Task: estimate the PET-MAD-S 1.6 (machine-learned potential) result for SnBi₂S₂Te₂ [I4̄m2].
Answer: heat of formation -0.2 eV atom⁻¹